First-principles data

When Se3S5 (I4/mmm) is calculated with GGA-PBE (remark: doubtful: the cell and its end members may not have kept one structure), the energy of mixing from S and Se in the Cmmm structure is 7.373 meV/atom.